r²SCAN gives cubic Ba2YVO6 (space group Fm-3m) a bulk elastic modulus of 152 GPa.
r²SCAN predicts that BaCuScS3 (space group Cmcm) has an E_form of -1.9 eV atom⁻¹.
r²SCAN predicts that monoclinic Lu2CrTh3O12 (space group Cm) has an a-axis lattice thermal conductivity at 300 K (r2SCAN, phonon BTE) of 2.61 W m-1 K-1, a lattice contribution to the thermal conductivity along b at 300 K (Boltzmann transport, r2SCAN meta-GGA) of 2.41 W m-1 K-1, a lattice contribution to the c-axis thermal conductivity at 300 K from Boltzmann transport theory at the r2SCAN level of 2.41 W m-1 K-1, a phonon mean-free-path at a normalised accumulated thermal conductivity of 0.5 at 300 K (Peierls–Boltzmann equation, r²SCAN) of 33.6 nm, a κ_L (avg., isotopically pure, 300 K, r2SCAN-BTE) of 2.48 W m-1 K-1 and a four-phonon contribution to the total scattering rate of heat-carrying phonons at 300 K (BTE, r2SCAN) of 6.4 %.
r²SCAN gives the (105) surface of HgGaAlGeAs4 (space group I-4) (remark: may be polar) a surface energy σ of 0.7 J m⁻².
G0W0@r2SCAN predicts that PdRe2O8 (space group P-4) has a theoretical difference between the direct and fundamental G0W0 band gaps without excitonic effects of 0.02 eV.
r2SCAN with independent particles and HSE06's gap, where absorption reaches 1 per μm predicts that monoclinic Na2Tl12TiNb6O24 (space group C2/m) (remark: 0.32 eV above the gap) has a threshold energy hν for an absorption coefficient of 1 per micron of 3.63 eV.
r2SCAN+rVV10 predicts that monoclinic GeSi2As3 (space group C2/m) has a shear modulus of 23 GPa and a Young modulus of 57 GPa.
DD-RSH-CAM with spin-orbit coupling predicts that trigonal Sb(BO3)(TeO3) (space group P3) has a theoretical DD-RSH-CAM minimum direct gap minus fundamental gap of 0.02 eV.
r²SCAN predicts that TmGaAl (space group P-6m2) has an E_form of -0.6 eV atom⁻¹.
HSE gives rhombohedral SmBiO3 (space group R-3) a ρ of 8.24 g/cc and a decomposition energy ΔE_d (compound minus competing phases) of 50 meV/atom.
HSE predicts that monoclinic Sr3La2O6 (space group C2/m) has a magnetization M of 0.0 Bohr magnetons per atom.
r2SCAN+rVV10 predicts that Zn3SiAs2Se2 (space group P-4m2) has an atomic volume of 22 Å3/atom.